Computed values

Sb$_{2}$STe$_{2}$ (Cm) / r²SCAN+D3(BJ) / ΔH$_{f}$: -0.1 eV/atom
β-pyrochlore W$_{2}$CsO$_{6}$, +3% biaxial strain parallel to (001) / DFT (PBE) / crystallographic density D$_{x}$: 6.717 g/cc / average nearest-neighbor distance ⟨d$_{NN}$⟩: 2.101 angstrom / d$_{min}$(Cs–first shell): 3.224 angstrom / longest Cs bond length in the first coordination shell: 3.428 angstrom / lattice strain perpendicular to the (001) planes: -2.186 %